Simulation summary

DFT (r2SCAN) predicts that MgPt3O4 [Cmmm] has a rigidity modulus of 42 GPa and a Young's modulus of 118 GPa.
DFT (r2SCAN) predicts that SrN2 [Pa-3, #205] has a calculated density of 3.73 g/cc and a crystal binding energy relative to isolated atoms of 4.29 eV/atom.